According to PET-OMat-S (machine-learned potential), MgEu [Pm-3m] (-2% uniaxial strain along [001]) has an energy relative to the unstrained cell of 0.620 meV/atom and a uniaxial stress, positive in tension of -0.318 GPa.
According to PET-OMat-S (machine-learned potential), Fe2Pt2PdNi [Cm] (+1.2% uniaxial strain along [100]) has an energy relative to the unstrained cell of 1.353 meV/atom and a uniaxial stress, positive in tension of 2.743 GPa.
According to GGA-PBE, GeSiN2O [Cm] (-0.8% biaxial strain in the (100) plane) has an energy relative to the unstrained cell of 1.533 meV/atom and a mean in-plane stress, positive in tension of -2.060 GPa.
At the GGA-PBE level, CuPt-ordered InGaSb2 ((0001) biaxial strain, ε = -0.75%) shows an energy relative to the unstrained cell of 1.098 meV/atom and a mean in-plane stress, positive in tension of -0.671 GPa.